compound, symmetry, system, method, remark, result
amorphous Ga2O3, -, "O atom (bonded to 4 Ga at 1.92 to 2.24 Å), defect-free, quenched sample 2", LAK on r2SCAN geometries, such values missed their lab check; a learned potential made the glass, quadrupole coupling C_Q of ¹⁷O -2.58 MHz
4H-SiC, P63mc, "W on Si's site, 4H polytype, charge -1, spin 3/2, on the hexagonal site of Si, about C3v symmetry, nucleus: Si with 4 C at 1.85 to 1.90 Å, 3.11 Å from the atom with the most spin, mean of 6 alike", DFT-HSE06, the isotropic part lacks core polarization, isotropic ²⁹Si hyperfine coupling a -17.1 MHz; axial ²⁹Si hyperfine coupling b (A∥ = a + 2b) -0.90 MHz